RPBE at r²SCAN's lattice run on 4H-silicon carbide, P-Ti pair (P(C)–Ti(Si)), 4H polytype, charge 0, Cs but nearly C3v symmetry finished: mean distance from P to 3 Si neighbours (for the defect's P) = 2.157 Å